Simulation summary

the Mg-Zn-Al compound Mg4ZnAl (I422) was studied in PET-OMAD-S (machine-learned potential), where its Hill shear modulus equals 17.78 GPa, its polycrystalline Young's modulus (Hill) equals 47.21 GPa, its elastic modulus C11 equals 61.68 GPa, its elastic modulus C12 equals 41.76 GPa, its elastic modulus C13 equals 29.67 GPa and its elastic modulus C33 equals 85.19 GPa.

Within PET-OMat-S (machine-learned potential), scandium zirconium nitride (ScZr3N4) (Cmmm) is found to have a Hill shear modulus of 144.3 GPa, a polycrystalline Young's modulus (Hill) of 356.9 GPa, a Poisson's ratio (Voigt–Reuss–Hill average) of 0.236, an isotropic aggregate V_P of 8.021 km/s, a transverse sound velocity v_t of the polycrystalline aggregate of 4.713 km/s and a Debye temperature derived from elastic moduli of 680.0 K.

AsCuIn2Te2 (I-4m2) was studied in PET-OMAD-S (machine-learned potential), where its Hill shear modulus equals 20.16 GPa, its polycrystalline Young's modulus (Hill) equals 53.32 GPa, its elastic modulus C11 equals 81.83 GPa, its elastic modulus C12 equals 26.34 GPa, its elastic modulus C13 equals 42.06 GPa and its elastic modulus C33 equals 66.42 GPa.

lanthanum zinc silicide (LaZnSi) (I-4m2) was studied in MACE-MPA-0 (machine-learned potential), where its Hill shear modulus equals 50.81 GPa, its polycrystalline Young's modulus (Hill) equals 122.6 GPa, its elastic modulus C11 equals 124.5 GPa, its elastic modulus C12 equals 49.39 GPa, its elastic modulus C13 equals 33.43 GPa and its elastic modulus C33 equals 144.4 GPa.

the Ag-Cu compound AgCu8 (I4/mmm) was studied in EAM (force field), where its Hill shear modulus equals 47.67 GPa, its polycrystalline Young's modulus (Hill) equals 128.6 GPa, its elastic modulus C11 equals 231.7 GPa, its elastic modulus C12 equals 80.12 GPa, its elastic modulus C13 equals 124.9 GPa and its elastic modulus C33 equals 156.9 GPa.

LuSbTeY (C2/m) was studied in PET-OMAD-S (machine-learned potential), where its Hill shear modulus equals 18.32 GPa, its polycrystalline Young's modulus (Hill) equals 49.65 GPa, its ω_max(Γ) of the simulation cell equals 168.9 cm^-1, its Poisson's ratio (Voigt–Reuss–Hill average) equals 0.355, its isotropic aggregate V_P equals 3.271 km/s and its transverse sound velocity v_t of the polycrystalline aggregate equals 1.550 km/s.

yttrium scandium bismuth oxide (YScBi2O8) (P2) was studied in MACE-MPA-0 (machine-learned potential), where its Hill shear modulus equals 49.93 GPa, its polycrystalline Young's modulus (Hill) equals 131.9 GPa, its ω_max(Γ) of the simulation cell equals 591.4 cm^-1, its ΔE_mix vs. P2/c YBiO4 and P2/c ScBiO4 equals 14.44 meV per atom, its Poisson's ratio (Voigt–Reuss–Hill average) equals 0.321 and its isotropic aggregate V_P equals 5.298 km/s.

Within MACE-MPA-0 (machine-learned potential), scandium aluminum germanide (Sc2Al3Ge) (R-3m) is found to have a Hill shear modulus of 58.74 GPa, a polycrystalline Young's modulus (Hill) of 146.2 GPa, an elastic modulus C11 of 173.4 GPa, an elastic modulus C12 of 58.32 GPa, an elastic modulus C13 of 58.13 GPa and an elastic modulus C33 of 162.6 GPa.

Within PET-OMAD-S (machine-learned potential), the Nb-Ru-In-Ga compound Nb3Ru6In2Ga (Immm) is found to have a Hill shear modulus of 108.5 GPa, a polycrystalline Young's modulus (Hill) of 280.1 GPa, an ω_max(Γ) of the simulation cell of 244.5 cm^-1, a ΔE_mix vs. Fm-3m NbRu2Ga and Fm-3m NbRu2In of 4.835 meV per atom, a Poisson's ratio (Voigt–Reuss–Hill average) of 0.290 and an isotropic aggregate V_P of 5.842 km/s.

HfTaGa (Ima2) was studied in MACE-MPA-0 (machine-learned potential), where its Hill shear modulus equals 57.94 GPa, its polycrystalline Young's modulus (Hill) equals 155.1 GPa, its Poisson's ratio (Voigt–Reuss–Hill average) equals 0.339, its isotropic aggregate V_P equals 4.248 km/s, its transverse sound velocity v_t of the polycrystalline aggregate equals 2.099 km/s and its Debye temperature derived from elastic moduli equals 267.4 K.

the Ag-Au-In compound AgAu5In (Cm) was studied in PET-OMAD-S (machine-learned potential), where its Hill shear modulus equals 23.32 GPa, its polycrystalline Young's modulus (Hill) equals 66.15 GPa, its ω_max(Γ) of the simulation cell equals 140.3 cm^-1, its ΔE_mix vs. C2/m Ag6In and C2/m Au6In equals -22.51 meV per atom, its Poisson's ratio (Voigt–Reuss–Hill average) equals 0.418 and its isotropic aggregate V_P equals 3.176 km/s.

Within SevenNet-l3i5 (machine-learned potential), CaIn2OS3 (Cm) is found to have a Hill shear modulus of 24.65 GPa, a polycrystalline Young's modulus (Hill) of 63.91 GPa, a Poisson's ratio (Voigt–Reuss–Hill average) of 0.296, an isotropic aggregate V_P of 4.524 km/s, a transverse sound velocity v_t of the polycrystalline aggregate of 2.434 km/s and a Debye temperature derived from elastic moduli of 289.8 K.